r2SCAN gives tetragonal Rh₅Zr₄Ca (P4/mmm) a volume of 18.4 Å³/atom.

r2SCAN predicts that tetragonal Co₁₃La₆Sb (I4/mcm) has a DOS at the Fermi level of 0.70 per eV per atom.

r²SCAN shifted to the HSE06 gap predicts that orthorhombic CuSrF₄ (Cmc2₁) has a na(589 nm) of 1.60, an index of refraction for b-polarized light (589 nm) of 1.50 and a refractive index at 589 nm for light polarized along c of 1.49.

r²SCAN+rVV10 gives monoclinic Sn₂PdCl₆ (P2₁/c) a chlorine 3p band centre (filled states only, valence band top at zero) of -2.79 eV.

r²SCAN+rVV10 predicts that monoclinic Sn₄SeS₅ (C2/m) has an interband contribution to ε2 at 3 eV of 8.4 and an interband contribution to ε2 at 5 eV of 10.

HSE06 predicts that triclinic ThPbLi₂Cl₈ (P1̄) has a calculated energy band gap of 5.00 eV.

r²SCAN+rVV10 gives KAuZrTe3 (P21/m) a formation energy relative to the convex hull of 0.0 meV/atom, an atomization energy per atom of 3.96 eV per atom, a ρ_calc of 6.53 g/cc and a formation energy with SOC of -0.912 eV per atom.

r2SCAN gives trigonal FeSrIO₆ (P312) a nearest-neighbour bond length d(I–O) of 1.88 Å, a nearest-neighbour bond length d(Fe–O) of 2.02 Å and a nearest-neighbour bond length d(Sr–O) of 2.54 Å.

r2SCAN predicts that monoclinic ReLi₅O₆ (C2/m) has a hydrostatic pressure coefficient of the energy gap of 4.4 meV/GPa, a calculated slope of Eg versus the natural logarithm of volume of -0.41 eV, a calculated direct band gap deformation potential ∂Eg,dir/∂ln V of -0.52 eV and a K of 93.3 GPa.

r2SCAN gives monoclinic Zn₂Pt₅Ba₅ (C2/m) a Fermi-level DOS projected onto Ba 5d orbitals (per eV per Ba atom) of 0.25, a Fermi-level DOS projected onto Pt 5d orbitals (per eV per Pt atom) of 0.084 and a Fermi-level DOS projected onto Zn 3d orbitals (per eV per Zn atom) of 0.004.

r2SCAN gives In7Sn2 (P-31m) an interband contribution to ε2 at 3 eV of 5.4 and an interband contribution to ε2 at 5 eV of 1.0.

r2SCAN predicts that the 119Sn nuclear gamma resonance (NGR) spectrum of tetragonal SnAl₇Sr₂ (P4̄m2) has an isomer shift at Sn nuclei (CaSnO₃ or SnO₂ standard) of 2.08 mm/s, a Sn quadrupole splitting of 0.99 mm/s, a Sn-site Vzz of -12.0 ×10²¹ V/m² and a η of the EFG at Sn of 0.00.

r2SCAN predicts that tetragonal NiRb₃O₂ (P4₁2₁2) has a Ni-site Vzz of -16.4 ×10²¹ V/m², a η of the EFG at Ni of 0.98, a magnitude of the Ni quadrupole coupling constant of 64.2 MHz, a position of the highest-frequency peak in the nickel NQR spectrum of 36.8 MHz, an O-site Vzz of -4.19 ×10²¹ V/m² and a η of the EFG at O of 0.24.

r²SCAN+rVV10 gives orthorhombic BiEu₂BaNa₃Sb₂ (Amm2) a formation energy relative to the convex hull of 8 meV/atom, an atomization energy per atom of 3.03 eV per atom, a ρ_calc of 5.54 g/cc and a formation energy with SOC of -0.961 eV per atom.

r2SCAN gives Li4Al3Ge3O12I (P-43n) a formation energy relative to the convex hull of 0.0 meV/atom, an atomization energy per atom of 5.20 eV per atom, a ρ_calc of 3.23 g/cc and a formation energy with SOC of -2.416 eV per atom.

r2SCAN gives orthorhombic In₅Cu₇Zr (Imm2) an E_f of -0.11 eV per atom.